Computed values

compound & symmetry & case & theory & remark & result \\
\hline
trigonal Cu$_2$Sn & P$\bar{3}$m1, trigonal & - & r2SCAN+SOC & - & DOS within ~0.2 eV of E$_F$ 0.283 states/eV per atom \\
tetragonal C$_2$NbTi & P4/mmm, tetragonal & in the ZrTiC$_2$ lattice & WC & - & DOS within ~0.2 eV of E$_F$ 0.359 states/eV per atom; Fermi-surface average of v$_F$ 5.807 10⁵ m/s \\
tetragonal AgInSn$_2$ & P4/mmm, tetragonal & - & DFT-LDA & - & DOS within ~0.2 eV of E$_F$ 0.387 states/eV per atom; Fermi-surface average of v$_F$ 9.656 10⁵ m/s \\
orthorhombic La$_3$SiZn$_2$ & Cmmm, orthorhombic & - & r2SCAN meta-GGA & - & DOS within ~0.2 eV of E$_F$ 0.778 states/eV per atom; Drude plasma energy ħω_p averaged over directions 2.766 eV; direction-averaged ρλ 21.48 10⁻¹⁶ Ω m² \\
CaYCuAl & F-43m & on the lattice of CaYCuGa & r2SCAN+rVV10 & - & DOS within ~0.2 eV of E$_F$ 0.537 states/eV per atom; Fermi-surface average of v$_F$ 5.235 10⁵ m/s \\
VCo & Pm-3m & on the lattice of VRu & HSEsol & - & DOS within ~0.2 eV of E$_F$ 0.235 states/eV per atom; DOS spin polarization near E$_F$ 67.28 %; largest atomic spin magnetic moment 1.891 μB \\
tetragonal ordered K$_{0.5}$Na$_{0.5}$CdBi & P4mm, tetragonal & in the KNaMg$_2$Bi$_2$ lattice & HSE06 hybrid DFT & - & DOS within ~0.2 eV of E$_F$ 0.039 states/eV per atom \\
hexagonal Al$_2$NiRuTi$_2$ & P$\bar{6}$m2, hexagonal & - & LAK & - & DOS within ~0.2 eV of E$_F$ 0.672 states/eV per atom \\
tetragonal Ge$_2$HfNi$_2$ & I4/mmm, tetragonal & - & SCAN & - & DOS within ~0.2 eV of E$_F$ 0.513 states/eV per atom \\
hexagonal ordered Hf$_2$In$_{0.5}$Al$_{0.5}$ & P$\bar{6}$m2, hexagonal & - & SOGGA11 & - & DOS within ~0.2 eV of E$_F$ 1.038 states/eV per atom \\
orthorhombic HfPd$_5$ & Cmmm, orthorhombic & - & GGA-PBEsol & - & DOS within ~0.2 eV of E$_F$ 0.435 states/eV per atom \\
tetragonal Mg$_6$ScY & P4/mmm, tetragonal & - & DFT-LDA & - & DOS within ~0.2 eV of E$_F$ 0.949 states/eV per atom \\
rhombohedral Ga$_2$InN$_4$Sb & R3m, rhombohedral & - & LAK & - & DOS within ~0.2 eV of E$_F$ 0.309 states/eV per atom \\
WReS3Te & P3m1 & +1.12% shear strain between [0001] and [1-100] & optB88-vdW & - & DOS within ~0.2 eV of E$_F$ 0.403 states/eV per atom; E(ε) − E(0) 0.084 meV/atom; τ 0.125 GPa \\
orthorhombic AuCa & Cmcm, orthorhombic & - & BEEF-vdW & doubtful: it relaxed to a cell whose proportions differ from the given one's by over 8% & DOS within ~0.2 eV of E$_F$ 0.525 states/eV per atom; Fermi-surface average of v$_F$ 5.330 10⁵ m/s \\
tetragonal CoFe$_3$Pt$_2$ & P4/mmm, tetragonal & - & GGA-PBEsol & - & DOS within ~0.2 eV of E$_F$ 0.875 states/eV per atom; DOS spin polarization near E$_F$ -57.65 %; G$_H$ 95.30 GPa; E$_{VRH}$ 250.3 GPa; C11 371.9 GPa; C12 97.03 GPa \\
HfMn3CuZn & R3m & - & r2SCAN meta-GGA & - & DOS within ~0.2 eV of E$_F$ 0.832 states/eV per atom \\
bcc Rh & - & - & r2SCAN-L & - & DOS within ~0.2 eV of E$_F$ 1.833 states/eV per atom; Fermi-surface average of v$_F$ 3.699 10⁵ m/s; DOS spin polarization near E$_F$ -38.53 %; largest atomic spin magnetic moment 0.608 μB; ΔE vs. FCC 320.8 meV/atom \\
monoclinic Cl$_2$F$_2$Nb & P2/c, monoclinic & at 4.5 GPa & r2SCAN+rVV10 & - & DOS within ~0.2 eV of E$_F$ 0.905 states/eV per atom \\
Cr3Si-type Mo$_3$Pt & - & - & GGA-PBEsol & doubtful: the average over energy may be far from the value at the Fermi level itself, and can even change the other way & DOS within ~0.2 eV of E$_F$ 1.025 states/eV per atom \\
cubic FeNi$_7$ & Fm$\bar{3}$m, cubic & - & LAK & - & DOS within ~0.2 eV of E$_F$ 0.699 states/eV per atom; DOS spin polarization near E$_F$ -67.23 %; largest atomic spin magnetic moment 3.165 μB \\
orthorhombic AgSe$_3$Ta & Cmcm, orthorhombic & in the AgTaS$_3$ lattice & r2SCAN meta-GGA & - & DOS within ~0.2 eV of E$_F$ 0.083 states/eV per atom \\
cubic Cu$_2$LiSi & Fm$\bar{3}$m, cubic & at 5 GPa & r2SCAN meta-GGA & - & DOS within ~0.2 eV of E$_F$ 0.208 states/eV per atom; Fermi-surface average of v$_F$ 11.20 10⁵ m/s \\
monoclinic ordered MnS$_{0.75}$Te$_{0.25}$ & Cm, monoclinic & - & GGA-PBEsol & not the ground state & DOS within ~0.2 eV of E$_F$ 0.674 states/eV per atom; DOS spin polarization near E$_F$ -53.52 %; largest atomic spin magnetic moment 4.291 μB \\